Computed values

Within r²SCAN, CdTi2Se4 (C2/m) (remark: the magnetic order is undecided) is found to have a maximum atomic magnetic moment μ_max of 0.80 μB, a saturation magnetic polarisation Js of 0.15 T, an abs(P(EF)) of 99 % and an energy gain of the FM state over the most stable alternative spin configuration of 1 meV per magnetic atom.

Within r²SCAN, Ti2O3 (Immm) is found to have a maximum atomic magnetic moment μ_max of 0.33 μB and a saturation magnetic polarisation Js of 0.00 T.

Within r²SCAN, Co2Ru5 (Cm) is found to have a maximum atomic magnetic moment μ_max of 2.02 μB and an abs(P(EF)) of 20 %.

Within r²SCAN, Sr3Tm2Si5 (P21/m) (remark: 4f moments left out; the magnetic order is undecided) is found to have a maximum atomic magnetic moment μ_max of 0.05 μB, a saturation magnetic polarisation Js of 0.01 T and an abs(P(EF)) of 2 %.

HfFeNi4 (F-43m) was studied in r²SCAN, where its maximum atomic magnetic moment μ_max equals 3.23 μB, its saturation magnetic polarisation Js equals 0.65 T, its abs(P(EF)) equals 17 % and its energy gain of the FM state over the most stable alternative spin configuration equals 153 meV per magnetic atom.

Within r2SCAN+U, CaYNiF7 (P21) is found to have a maximum atomic magnetic moment μ_max of 1.75 μB, a saturation magnetic polarisation Js of 0.00 T and an energy gain of the FM state over the most stable alternative spin configuration of -11 meV per magnetic atom.

ScGa2CrSe6 (Cm) was studied in r2SCAN+rVV10 (remark: the magnetic order is undecided), where its maximum atomic magnetic moment μ_max equals 2.95 μB, its saturation magnetic polarisation Js equals 0.15 T and its energy gain of the FM state over the most stable alternative spin configuration equals 0.0 meV per magnetic atom.

Within r2SCAN+U+rVV10, V2OCl4 (Pnna) is found to have a maximum atomic magnetic moment μ_max of 1.55 μB, a saturation magnetic polarisation Js of 0.00 T and an energy gain of the FM state over the most stable alternative spin configuration of -12 meV per magnetic atom.

Within r2SCAN+U, NiHf2O5 (Cmcm) is found to have a maximum atomic magnetic moment μ_max of 1.69 μB, a saturation magnetic polarisation Js of 0.00 T and an energy gain of the FM state over the most stable alternative spin configuration of -2 meV per magnetic atom.

Within r²SCAN, LaAuRuO4 (Pmc21) is found to have a maximum atomic magnetic moment μ_max of 0.87 μB, a saturation magnetic polarisation Js of 0.00 T and an energy gain of the FM state over the most stable alternative spin configuration of -191 meV per magnetic atom.

Mn2FeCo (P4/nmm) was studied in r²SCAN, where its maximum atomic magnetic moment μ_max equals 3.70 μB, its saturation magnetic polarisation Js equals 0.00 T and its abs(P(EF)) equals 0.00 %.

Ta5B3 (P2/m) was studied in r²SCAN (remark: the magnetic order is undecided), where its maximum atomic magnetic moment μ_max equals 0.20 μB, its saturation magnetic polarisation Js equals 0.00 T, its abs(P(EF)) equals 0.00 % and its energy gain of the FM state over the most stable alternative spin configuration equals -2 meV per magnetic atom.

Within r²SCAN, Ba3Sr2La10Al6Mo4O35 (Immm) is found to have a maximum atomic magnetic moment μ_max of 1.22 μB, a saturation magnetic polarisation Js of 0.00 T and an energy gain of the FM state over the most stable alternative spin configuration of -401 meV per magnetic atom.

Bi2NiO5 (Pbam) was studied in r2SCAN+U+rVV10, where its maximum atomic magnetic moment μ_max equals 1.66 μB, its saturation magnetic polarisation Js equals 0.00 T and its energy gain of the FM state over the most stable alternative spin configuration equals -6 meV per magnetic atom.

Cu2VO5 (P21/c) was studied in r²SCAN, where its maximum atomic magnetic moment μ_max equals 0.97 μB, its saturation magnetic polarisation Js equals 0.00 T and its energy gain of the FM state over the most stable alternative spin configuration equals -26 meV per magnetic atom.

Cu8NiTa10F60 (I4/m) was studied in r2SCAN+U (remark: the magnetic order is undecided), where its maximum atomic magnetic moment μ_max equals 1.76 μB, its saturation magnetic polarisation Js equals 0.01 T and its energy gain of the FM state over the most stable alternative spin configuration equals 0.0 meV per magnetic atom.

Tl2Re3Cl18 (P1) was studied in r2SCAN+rVV10, where its maximum atomic magnetic moment μ_max equals 1.52 μB, its saturation magnetic polarisation Js equals 0.00 T and its energy gain of the FM state over the most stable alternative spin configuration equals -63 meV per magnetic atom.

Within r²SCAN, L12 CoNi3 (Pm-3m) is found to have a maximum atomic magnetic moment μ_max of 2.08 μB, a saturation magnetic polarisation Js of 1.14 T, an abs(P(EF)) of 80 % and an energy gain of the FM state over the most stable alternative spin configuration of 70 meV per magnetic atom. As measured, Co0.25Ni0.75 (alloy, fcc, Fm-3m) has a saturation moment per atom of 0.876 μB (298 K). As measured, CoNi3 (Fm-3m) has an ordered moment of 1.9 μB (for Co, neutron diffraction).

Within r2SCAN+rVV10, Co2Au2Se5 (Pm) (remark: the magnetic order is undecided) is found to have a maximum atomic magnetic moment μ_max of 1.11 μB, a saturation magnetic polarisation Js of 0.13 T, an abs(P(EF)) of 84 % and an energy gain of the FM state over the most stable alternative spin configuration of 0.0 meV per magnetic atom.

Within r²SCAN, V2CoRuGeAs (P21/m) is found to have a maximum atomic magnetic moment μ_max of 1.75 μB, a saturation magnetic polarisation Js of 0.00 T, an abs(P(EF)) of 0.00 % and an energy gain of the FM state over the most stable alternative spin configuration of -87 meV per magnetic atom.

Within r2SCAN+U, FeZrO4 (P-1) (remark: the magnetic order is undecided) is found to have a maximum atomic magnetic moment μ_max of 3.94 μB, a saturation magnetic polarisation Js of 0.09 T and an energy gain of the FM state over the most stable alternative spin configuration of -123 meV per magnetic atom.

Within r²SCAN, Fe4CoPd6Pt7 (Pmm2) is found to have a maximum atomic magnetic moment μ_max of 3.48 μB, a saturation magnetic polarisation Js of 0.89 T, an abs(P(EF)) of 40 % and an energy gain of the FM state over the most stable alternative spin configuration of 41 meV per magnetic atom.

CuFeHf2O6 (P-1) was studied in r2SCAN+U, where its maximum atomic magnetic moment μ_max equals 3.96 μB, its saturation magnetic polarisation Js equals 0.00 T and its energy gain of the FM state over the most stable alternative spin configuration equals -25 meV per magnetic atom.

Within r²SCAN, V12Fe5B2 (Amm2) is found to have a maximum atomic magnetic moment μ_max of 2.59 μB, a saturation magnetic polarisation Js of 0.15 T, an abs(P(EF)) of 9 % and an energy gain of the FM state over the most stable alternative spin configuration of -14 meV per magnetic atom.